First-principles data

With PBE, we obtain for a 2D sheet of Sn<sub>3</sub>ZrS<sub>8</sub> (-0.75% uniaxial strain in its plane, at right angles to a shortest lattice vector) a calculated energy band gap of 0.8 eV.
With LDA, we obtain for YTi2CoH6 (Amm2) a mean atomic volume of 8 Å^3/atom.
Calculations on AgNO<sub>2</sub> (Imm2, #44) with rev-vdW-DF2 yield a harmonic average of the effective mass of holes over crystal directions of 1.626 m_e.
Calculations on B<sub>4</sub>PAsSb<sub>2</sub> (P3m1, #156) with PET-MAD-S 1.6 (machine-learned potential) yield a formation energy per atom of 0.1 eV/atom.